Calculated properties

NiV$_{3}$B$_{5}$ in No. 63
functional: r2SCAN meta-GGA
cohesive energy: 6.23 eV/atom
states at Fermi level: 0.386 per eV per atom

AgLiF$_{4}$ in No. 15
functional: r2SCAN meta-GGA
net moment: 0.00 μB/atom

AsP$_{7}$ in No. 146
functional: QSGW with the vertex
band gap by QSGW with the vertex: 1.72 eV
least direct gap by QSGW with the vertex: 1.87 eV

lepidocrocite-type vanadium oxyhydroxide(010) slab in No. 36
functional: r2SCAN+rVV10
ionization energy: 3.60 eV

CsTaO3 in Pbcm
functional: PBE0
calculated least direct gap: 6.60 eV
density: 5.53 g/cm³
energy above competing phases: 154 meV/atom

TaSc$_{4}$N$_{5}$ in No. 71
functional: r2SCAN meta-GGA
energy of formation: -2.03 eV/atom

Nb$_{3}$YO$_{6}$ in No. 182, temperature: 300
functional: Boltzmann equation in PET-MAD, on a structure that the potential relaxed and DFT didn't
share of the lattice thermal conductivity that is tunnelling between modes at 300 K by the Boltzmann equation in a learned potential: 1.71 %
share of the heat-carrying phonons' scattering that is by four-phonon collisions at 300 K by the Boltzmann equation in a learned potential: 5.0 %
free path beyond which half of the heat is carried at 300 K by the Boltzmann equation in a learned potential: 57.0 nm
lattice thermal conductivity along a at 300 K by the Boltzmann equation in a learned potential: 26.52 W/(m K)
lattice thermal conductivity along b at 300 K by the Boltzmann equation in a learned potential: 26.52 W/(m K)
lattice thermal conductivity along c at 300 K by the Boltzmann equation in a learned potential: 12.92 W/(m K)

K3C4S in R-3m
functional: r2SCAN+rVV10
bulk modulus: 33 GPa

ordered Cu$_{3}$Sn$_{0.5}$Si$_{0.5}$Ta$_{3}$O$_{11}$ in No. 148, temperature: 300
functional: HSE06 hybrid DFT
lattice thermal conductivity along c at 300 K by the Boltzmann equation in HSE06: 2.18 W/(m K)

Cu2SnS2Cl2 in R-3m
functional: r2SCAN meta-GGA
calculated band gap: 0.00 eV

Te$_{8}$S in No. 5
functional: r2SCAN+rVV10
energy of formation: 0.01 eV/atom

W$_{2}$FeSrBa$_{4}$O$_{12}$ in No. 10
functional: r2SCAN+U
largest atomic moment: 3.52 μB
magnetisation: 0.00 T
lead of parallel spins over the best other order: -5 meV per magnetic atom